First-principles data

Q: What does r²SCAN+rVV10 give for ScKO2 [No. 194]?
A: The D_calc is 3.57 g/cm^3, the energy relative to competing phases is -126 meV/atom and the cohesive energy per atom is 5.80 eV atom⁻¹.
When ScKO2 (α-NaFeO2 type, R-3m) is measured, the density is 3.46 g/cm³ (powder).

Q: What does rev-vdW-DF2 give for β-SnF2 [P212121]?
A: The D_calc is 4.89 g/cm^3 and the energy relative to competing phases is -42 meV/atom.
When SnF2 (monoclinic, C2/c) is measured, the density is 4.85 g/cm³.

Q: What does r2SCAN give for SrAl2H2 [P-3m1]?
A: The D_calc is 2.83 g/cm^3, the energy relative to competing phases is 30 meV/atom, the cohesive energy per atom is 3.10 eV atom⁻¹ and the D(EF) is 0.05 per eV per atom.

Q: What does PBEsol give for PtIrTc [No. 63]?
A: The D_calc is 18.82 g/cm^3 and the D(EF) is 0.73 per eV per atom.

Task: estimate the r2SCAN result for AlZnIr2 [No. 123].
Answer: D_calc 14.72 g/cm^3, energy relative to competing phases 12 meV/atom, cohesive energy per atom 5.48 eV atom⁻¹ and D(EF) 0.24 per eV per atom

Task: estimate the r²SCAN+rVV10 result for Sn4In3P3S4 [No. 1].
Answer: D_calc 4.95 g/cm^3, energy relative to competing phases 34 meV/atom and cohesive energy per atom 3.61 eV atom⁻¹

Task: estimate the r²SCAN+rVV10 result for PtSeO3 [No. 12].
Answer: D_calc 7.34 g/cm^3, energy relative to competing phases 95 meV/atom and cohesive energy per atom 4.08 eV atom⁻¹

Q: What does r2SCAN give for Hg4Pd [No. 229]?
A: The D_calc is 12.17 g/cm^3, the energy relative to competing phases is -25 meV/atom, the cohesive energy per atom is 1.32 eV atom⁻¹ and the D(EF) is 0.23 per eV per atom.